Calculations on CH4 adsorbed on zinc-blende ZnS(110), with one H2S for each top Zn, a third of them split into SH and H (not dissociated, surface concentration 0.82E14 cm-2) with HSE06-D3//r²SCAN+rVV10 (remark: not checked against measurements) yield an adsorption energy E_ads (negative = exothermic) of -0.18 eV.

With RPBE//rev-vdW-DF2, we obtain for Rh(acac)(cod) adsorbed on Rh(211) precovered with 7.9 O per nm² (1.78 nm² cell, acac: acetylacetonate, cod: 1,5-cyclooctadiene) (remark: the same calculation in rev-vdW-DF2 missed its lab check on clean surfaces; the surface itself rearranges) an E_ads (negative if bound) of 0.43 eV.

With r²SCAN+rVV10//rev-vdW-DF2, we obtain for SiF3CH3 on the (111) surface of platinum (remark: the same calculation in rev-vdW-DF2 missed its lab check) an E_ads (negative if bound) of -0.44 eV and a formation energy referenced to gas-phase CH4, SiH4, HF and H2 of -4.56 eV.

With r²SCAN+rVV10, we obtain for N2O adsorbed on NH2/NH3-terminated GaN(0001), 3 NH2 and 1 NH3 per 4 top Ga atoms (not dissociated, surface concentration 0.95E14 cm-2) (remark: not checked against measurements; the slab has an unscreened polarization field) an adsorption energy E_ads (negative = exothermic) of -0.22 eV.

Calculations on AlMe2(OiPr) adsorbed on hydroxylated monoclinic HfO2(001), with 7.6 bridging OH per nm² (coverage 0.95 per nm², intact) with RPBE-D3//r²SCAN+rVV10 (remark: not checked against measurements; counts from the monomer, though the vapour can be largely dimers) yield an adsorption energy E_ads (negative = exothermic) of -2.22 eV.

Calculations on NH3 on acac-precovered Mo(110) (1.7 acac/nm²) (1.75 nm² cell, acac: acetylacetonate) with rev-vdW-DF2 (remark: this method missed its lab check on clean surfaces; the search may have missed a lower arrangement of the layer) yield an E_ads (negative if bound) of -0.99 eV.

Calculations on AlH(CH3)2 adsorbed on Al-terminated RuAl(100) precovered with 2.5 (EtCp) per nm² (1.61 nm² cell) with r²SCAN+rVV10//rev-vdW-DF2 (remark: the same calculation in rev-vdW-DF2 missed its lab check on clean surfaces; the layer rearranges into a higher form than its reference, and a lower one may exist; the search may have missed a lower arrangement of the layer) yield an E_ads (negative if bound) of -1.55 eV.

With r²SCAN+rVV10//rev-vdW-DF2, we obtain for MoCl4 adsorbed on the N(CH3)2-precovered Si-terminated Mo3Si(110) surface (3.7 N(CH3)2/nm²) (in-plane cell area 1.35 nm²) (remark: the same calculation in rev-vdW-DF2 missed its lab check on clean surfaces; the layer rearranges into a higher form than its reference, and a lower one may exist; the search may have missed a lower arrangement of the layer) an E_ads (negative if bound) of -2.86 eV.

With r²SCAN+rVV10//rev-vdW-DF2, we obtain for SiH3N(CH3)2 adsorbed on the Co/Si-terminated CoSi2(110) surface (remark: the same calculation in rev-vdW-DF2 missed its lab check; an adsorbed state has a lower form, perhaps behind a barrier) an E_ads (negative if bound) of -1.09 eV and a formation energy referenced to gas-phase CH4, NH3, SiH4 and H2 of 0.76 eV.

Calculations on the Al(C2H5)3/Al3Sc(111) adsorption system (Al/Sc-terminated, 3.4 N(CH3)2/nm² preadsorbed) (in-plane cell area 1.16 nm²) with optB88-vdW//rev-vdW-DF2 (remark: the same calculation in rev-vdW-DF2 missed its lab check on clean surfaces) yield an E_ads (negative if bound) of -0.79 eV.

With optB88-vdW//rev-vdW-DF2, we obtain for PF3 on the Mo/Si-terminated (110) surface of tetragonal MoSi2 (remark: the same calculation in rev-vdW-DF2 missed its lab check) an E_ads (negative if bound) of -1.74 eV and a formation energy referenced to gas-phase HF, PH3 and H2 of -3.28 eV.

With rev-vdW-DF2//r²SCAN+rVV10, we obtain for HNMe2 adsorbed on fluorinated hexagonal La2O3(0001), with 15.0 F per nm² (not dissociated, surface concentration 0.83E14 cm-2) (remark: not checked against measurements; one of several forms of this termination; the surface is metastable, as it has a lower form) an adsorption energy E_ads (negative = exothermic) of -1.05 eV.

Calculations on SiH2Cl2 adsorbed on Co/Si-terminated CoSi(100) precovered with 1.9 ethylcyclopentadienyl groups per square nanometre (in-plane cell area 1.56 nm²) with optB88-vdW//rev-vdW-DF2 (remark: the same calculation in rev-vdW-DF2 missed its lab check on clean surfaces; it may split as it lands) yield an E_ads (negative if bound) of -1.78 eV.

With optB88-vdW//rev-vdW-DF2, we obtain for SiHCl3 adsorbed on the N(CH3)2-precovered Si-terminated TaSi2(10-12) surface (3.9 N(CH3)2/nm²) (in-plane cell area 1.53 nm²) (remark: the same calculation in rev-vdW-DF2 missed its lab check on clean surfaces) an E_ads (negative if bound) of -0.48 eV.

Calculations on Ta(NtBu)(NEt2)3 adsorbed on bare β-Si3N4(0001) (not dissociated, surface concentration 0.67E14 cm-2) with rev-vdW-DF2//r²SCAN+rVV10 (remark: not checked against measurements; the surface is metastable, as it has a lower form) yield an adsorption energy E_ads (negative = exothermic) of -3.76 eV.

With r²SCAN+rVV10, we obtain for Zr(NMe2)4 adsorbed on fluorinated rutile SnO2(110), with 4.7 terminal F and 4.7 bridging F per nm² (coverage 0.78 per nm², intact) (remark: not checked against measurements; a lower structure may have been missed; depends on the slab's thickness; at best metastable, as a reacted form is lower in r2SCAN+rVV10) an adsorption energy E_ads (negative = exothermic) of -2.83 eV.

Calculations on EtOH adsorbed on fluorinated bixbyite In2O3(111), with 10.1 F per nm² (coverage 0.56 per nm², intact) with ωB97M-V//r²SCAN+rVV10 (remark: not checked against measurements; one of several forms of this termination; a bond of the surface opens) yield an adsorption energy E_ads (negative = exothermic) of -1.58 eV.

Calculations on PH3 adsorbed on the (100) facet of NiAl with Al as the terminating layer with RPBE//rev-vdW-DF2 (remark: the same calculation in rev-vdW-DF2 missed its lab check) yield an E_ads (negative if bound) of -0.47 eV.

With r²SCAN+rVV10, we obtain for HCOOH on the bare aluminum (111) surface (not dissociated, surface concentration 0.91E14 cm-2) (remark: this method missed its lab check) an adsorption energy E_ads (negative = exothermic) of -1.00 eV.

Calculations on Sn(NMe2)4 adsorbed on Si(100)-(2×1), with one F on each dimer atom (coverage 0.85 per nm², intact) with r²SCAN+rVV10 (remark: not checked against measurements; at best metastable, as a reacted form is lower in r2SCAN+rVV10) yield an adsorption energy E_ads (negative = exothermic) of -1.14 eV.

With r²SCAN+rVV10//rev-vdW-DF2, we obtain for Al(C2H5)2(CH3O) adsorbed on the ZrAl3(110) surface, D0₂₃ structure, Al-terminated (remark: the same calculation in rev-vdW-DF2 missed its lab check; some starts fell apart, so it may be short-lived) an E_ads (negative if bound) of -2.27 eV and a formation energy (reference phases: Al(s), CH4(g), H2O(g), H2(g)) of 1.42 eV.

Calculations on W(NtBu)2(NMe2)2 adsorbed on bare Cu2O(111) (not dissociated, surface concentration 0.81E14 cm-2) with RPBE-D3//r²SCAN+rVV10 (remark: not checked against measurements) yield an adsorption energy E_ads (negative = exothermic) of -3.60 eV.

Calculations on SiH3Cl adsorbed on Si-terminated PtSi(011) (axes b < a < c) precovered with 4.4 PF3 per nm² (1.58 nm² cell) with optB88-vdW//rev-vdW-DF2 (remark: the same calculation in rev-vdW-DF2 missed its lab check on clean surfaces; the layer rearranges into a lower form than its reference; the search may have missed a lower arrangement of the layer) yield an E_ads (negative if bound) of -0.41 eV and a weakening of adsorption relative to the clean surface (positive if weaker) of -0.01 eV.

With r²SCAN+rVV10, we obtain for BCl3 adsorbed on fluorinated bixbyite Y2O3(111), with 9.3 F per nm² (coverage 0.52 per nm², intact) (remark: not checked against measurements; one of several forms of this termination) an adsorption energy E_ads (negative = exothermic) of -2.75 eV.